Simulation summary

SnRb₂As₂ in No. 72 was studied in Slack's formula on r2SCAN+rVV10's elastic constants, where its lattice thermal conductivity at 300 K by Slack's formula equals 0.301 W/(m K).

Within r2SCAN, the (110) facet of SnGaCuSe₄ in No. 82 is found to have a surface energy of 0.49 J/m2.

ZnN₆ in No. 14 was studied in r2SCAN+rVV10, where its density equals 2.66 g/cm³, its energy above competing phases equals 405 meV/atom and its cohesive energy equals 4.00 eV/atom.

Within r2SCAN, the (100) facet of Co₄Fe₃Si in No. 139 is found to have a work function of 4.87 eV.

Within r2SCAN, Zr₆ScN₈ in No. 225 is found to have a plasma energy in r2SCAN of 5.44 eV, a resistivity at 300 K of a square wire 8 nm wide in r2SCAN of 28.3 μΩ cm, a phonon-limited resistivity at 77 K by Ziman's formula in r2SCAN of 1.25 μΩ cm, a Drude lifetime of the electrons at 300 K of 9.1 fs, a rise of the phonon-limited resistivity with temperature at 300 K in r2SCAN of 0.464 % per K and a ratio of the highest to the lowest resistivity by direction in r2SCAN of 1.00.

Within r2SCAN, thortveitite-type In₂Ge₂O₇ is found to have a net moment of 0.00 μB/atom.

Within perturbation theory (r2SCAN), Sc₂SeS₂ in No. 71 is found to have an electronic permittivity, as AMSET was given it of 7.7.

Ag3Mo3O9(AsO4) in P-1 was studied in time-dependent r2SCAN, where its main peak of electron energy loss by TDDFT equals 24.0 eV.

Within r2SCAN+rVV10, the (010) facet of Bi₂Zr₃Sb in No. 63 is found to have a surface energy of 0.96 J/m2.

Within r2SCAN, ordered Sb₂Se₀.₇₅S₂.₂₅ in No. 2 is found to have a theoretical Kane energy of the transition across the least direct gap of 0.00 eV.

PtSiSb in No. 61 was studied in r2SCAN+rVV10, where its lattice thermal conductivity in its best direction at 300 K by the Boltzmann equation in r2SCAN equals 21.21 W/(m K).

Within r2SCAN, VZrAs in No. 62 is found to have a shear modulus of 96 GPa and a Young's modulus of 236 GPa.